Calculated properties

SbGa2BN4 [Cm, monoclinic], at 5 GPa / PBEsol / DOS within ~0.2 eV of EF: 0.089 states/eV per atom
MgRuO3 [R-3, rhombohedral], on the lattice of MgFeO3 / LAK / calculated electronic band gap: 0.00 eV
Al4AsPSb2 [P1] / PW91 / electron band mass: 0.18 m₀
PtNiSi [F-43m, cubic] / PBEsol / DOS within ~0.2 eV of EF: 0.597 states/eV per atom / mean carrier speed at the Fermi energy: 6.781 10⁵ m/s
W6MoN7 [P-6m2, hexagonal], +1% biaxial strain in the (11-20) plane / PBEsol / a-axis lattice constant: 2.859 angstrom / cell length c: 20.29 angstrom / ρ: 15.12 g/cm^3 / mean nearest-neighbour distance: 2.176 angstrom / shortest center-to-vertex distance in the N coordination polyhedron: 2.142 angstrom / maximum first-shell N–neighbour separation r_max: 2.241 angstrom
TiMo2C3 [P-6m2, hexagonal], +4.5% biaxial strain in the (0001) plane, other dimensions held / PBE / DOS within ~0.4 eV of EF: 0.489 states/eV per atom / elastic strain energy: 79.92 meV per atom / half-trace of the in-plane stress tensor (compression negative): 25.19 GPa
PtV2P2Br2 [C2/m, monoclinic], +2% uniaxial strain along [100] / PBE / DOS within ~0.2 eV of EF: 0.510 states/eV per atom / elastic strain energy: 2.888 meV per atom / tension-positive uniaxial stress: 2.565 GPa
6H-SiC [P63mc, hexagonal], started as P63mc / r²SCAN (remark: doubtful: it includes the strain energy of another functional's geometry) / formation energy from the elements: -0.36 eV atom⁻¹; vs experimental value: formation enthalpy = -65.2 kJ/mol, or -0.338 eV/atom (6H, 298 K)
Cd2STe [P3m1], +3% biaxial strain in the (0001) plane, other dimensions held / Stillinger-Weber (force field) / elastic strain energy: 18.31 meV per atom / half-trace of the in-plane stress tensor (compression negative): 3.242 GPa
ordered Sn0.25Ge0.375Si0.375 [Cm, monoclinic], -0.5% uniaxial strain along [100] / vdW-DF2 / average volume per atom: 28.0 Å3/atom
ZnSiO3 [C2/m, monoclinic], -1.5% uniaxial strain along [010] / GLLB-SC / calculated electronic band gap: 5.16 eV
YSc3AlN5 [Cm, monoclinic] / PET-OMAD-S (machine-learned potential) / incompressibility: 190 GPa
TiMoN2 [P-6m2, hexagonal] / MACE-MPA-0 (machine-learned potential) / formation energy from the elements: -0.97 eV atom⁻¹
HgInS2 [P63/mmc] / MACE-MPA-0 (machine-learned potential) / formation energy from the elements: -0.26 eV atom⁻¹
NbWSe4 [P-3m1], -2.4% biaxial strain in the (0001) plane / optB88-vdW / DOS within ~0.4 eV of EF: 0.425 states/eV per atom
ordered Mo0.5W0.5Te2 [C2/m, monoclinic], +3.6% uniaxial strain along [010] / LDA (remark: doubtful) / electron band mass: 0.55 m₀